Formula & Symmetry & Method & Result \\
\hline
Au$_{2}$K$_{3}$P$_{2}$Rb & Pm & DFT-r2SCAN & energy of formation -0.59 eV per atom \\
In$_{4}$N$_{2}$PSb & Pm & HSE12s & volume 21.3 Å³ per atom \\
BGa$_{2}$P$_{3}$ & Imm2 & DFT-PBEsol & lowest optical phonon at the zone centre (negative if imaginary) 102.0 cm⁻¹ \\
Mo$_{3}$PtS$_{7}$Te & P3m1 & SCAN+rVV10 & density of states within about 0.4 eV of the Fermi level 0.236 states/eV per atom \\